[DFT-PBE] Cu1 O6 Pb2 Tl2 (I4/mmm, No. 139), at 2.5 GPa: ΔV/V0 = -2.822 %
[DFT-PBEsol] Lu3 Ni4 Sb4 Y1 (P-43m, No. 215), at 6 GPa: mean atomic volume = 18.9 Å³/atom
[PBE+D3(BJ)] WS2 (tungsten disulphide) (P6_3/mmc, No. 194), +1.6% biaxial strain in the (0001) plane, other dimensions held: minimum optical phonon frequency ω_min at the Γ point (imaginary modes negative) = 28.18 cm^-1, direction-averaged optical dielectric constant = 11.70; vs experiment: unstrained WS2 (3R, R3m): electronic permittivity = 6.8 (along c, 77 K, derived from reflectance at 0.83 um, liquid-nitrogen temperature)
[DFT-PBEsol] spinel MgRh2O4 (Fd-3m), -1% uniaxial strain along [001]: energy relative to the unstrained structure = 0.378 meV per atom, uniaxial tensile stress (negative in compression) = -0.996 GPa
[DFT-PBEsol] Au1 In3 (I4/mmm, No. 139): mass density = 10.10 g/cm³, cell parameter a = 4.464 angstrom, average distance from the Au site to its 12 nearest neighbors = 3.157 angstrom
[DFT (LDA)] HfNF (F-43m): effective mass of electrons = 0.98 m₀
[DFT (LDA)] C1 Ge1 Pb2 (Pmn2_1, No. 31): formation energy per atom = 0.95 eV per atom
[DFT-r2SCAN] Ge1 Hf2 Si1 Te2 (P-4m2, No. 115) (remark: doubtful: it relaxed to a cell whose proportions differ from the given one's by over 8%): formation energy per atom = -0.77 eV per atom
[PET-OMat-S (machine-learned potential)] In2B2AsSb3 (Pmm2) (remark: doubtful: it relaxed to a cell whose proportions differ from the given one's by over 8%): formation energy per atom = 0.34 eV per atom
[GFN1-xTB (tight binding)] C6 Si5 Sn1 (P3m1, No. 156), +2% uniaxial strain along [0001]: mean atomic volume = 11.8 Å³/atom
[MS2] NbTiN2 (P4/mmm), -2% biaxial strain in the (100) plane: electronic density of states near the Fermi level (within about 0.2 eV) = 0.421 states/eV per atom, Fermi velocity averaged over the Fermi surface = 8.254 10⁵ m/s
[SevenNet-0 (machine-learned potential)] Cu1 Ni1 Rh1 (I4mm, No. 107) (remark: without LO-TO splitting): highest Γ-point phonon frequency = 256 cm^-1